DFT-PBE gives InAl3Sb4 [Pm] (on the lattice of InGa3Sb4) a calculated band gap of 0.66 eV.

DFT-PBE gives zinc metagermanate [Ibam] a calculated band gap of 2.32 eV.

GW (G0W0 from PBEsol) gives ordered YIn0.5Ga0.5O3 [P-6m2] (pressurized to 1.5 GPa) a calculated band gap of 3.67 eV.

DFT-r2SCAN predicts that Cu2PtO4 [I4_1/a] has a calculated band gap of 0.00 eV.